First-principles data

AgLiSO$_4$ (No. 173), same cell size and shape as KLiSO$_4$ | PBE | average nearest-neighbor distance: 1.691 Å | ⟨d$_{NN}$⟩ (Ag site, 9-fold coordination): 2.919 Å
HgVSe$_2$S, isolated sheet, same cell size and shape as HgPSe$_2$S | PBEsol | average nearest-neighbor distance: 2.302 Å | thickness t measured between outermost atomic centres: 4.604 Å | ⟨d$_{NN}$⟩ (V site, 4-fold coordination): 2.258 Å
Li$_8$SiGeO$_8$ (No. 38), +1.6% axial strain along [010] at fixed cross-section | PBEsol | average nearest-neighbor distance: 1.816 Å | min. Si–1NN distance: 1.655 Å | distance from Si to its farthest first-shell neighbor: 1.666 Å
MnGe4Se2Te3 (I4mm), +2% uniaxial strain along [001], other dimensions held | PBE | average nearest-neighbor distance: 2.778 Å | min. Ge–1NN distance: 2.607 Å | distance from Ge to its farthest first-shell neighbor: 3.475 Å
InGe$_2$SbS$_5$, isolated sheet, biaxially strained in plane by +1.2% | r2SCAN | average nearest-neighbor distance: 2.659 Å | thickness t measured between outermost atomic centres: 12.31 Å | min. S–1NN distance: 2.534 Å | distance from S to its farthest first-shell neighbor: 2.903 Å
cubic BaTiO3 (Pm-3m), +1.6% biaxial strain in the (001) plane, other dimensions held | r2SCAN | average nearest-neighbor distance: 2.180 Å | min. Ba–1NN distance: 2.847 Å | distance from Ba to its farthest first-shell neighbor: 2.869 Å
HfMoCN (No. 160), same cell size and shape as TiMoCN | r2SCAN | average nearest-neighbor distance: 2.130 Å | ⟨d$_{NN}$⟩ (Hf site, 6-fold coordination): 2.164 Å
BaSc2Zr (P-6m2), on the lattice of BaY2Zr | PBEsol | average nearest-neighbor distance: 3.259 Å | ⟨d$_{NN}$⟩ (Sc site, 12-fold coordination): 3.565 Å
ScSb (No. 225), same cell size and shape as ScSe | PBE | average nearest-neighbor distance: 2.741 Å | ⟨d$_{NN}$⟩ (Sb site, 6-fold coordination): 2.741 Å
β-Li$_2$SO$_4$, -2.25% axial strain along [010] at fixed cross-section | r2SCAN | average nearest-neighbor distance: 1.600 Å | min. S–1NN distance: 1.477 Å | distance from S to its farthest first-shell neighbor: 1.482 Å
R8 Si, +2% biaxial strain parallel to (0001), zero out-of-plane strain | PBE | average nearest-neighbor distance: 2.385 Å | min. Si–1NN distance: 2.372 Å | distance from Si to its farthest first-shell neighbor: 2.431 Å
TlBiCr$_2$O$_6$ (No. 25), same cell size and shape as TlBiMo$_2$O$_6$ | r2SCAN | average nearest-neighbor distance: 2.048 Å | ⟨d$_{NN}$⟩ (Cr site, 6-fold coordination): 2.031 Å